Compound; Symmetry; Case; Functional; Remark; Classical electron trapping barrier from configuration-coordinate potential energy curves, defect charge 0 before capture [eV]; Electron capture barrier from Marcus theory (initial charge state 0) [eV]
monoclinic HfO2; P21/c; La on Hf's site next to interstitial H, net spin 0 μB at charge 0 and 1 μB at charge -1; DD-r²SCAN; "one charge is never the lowest (negative U); from an extrapolated curve; such barriers missed their lab check, and real ones can be far lower"; 0.07; 0.07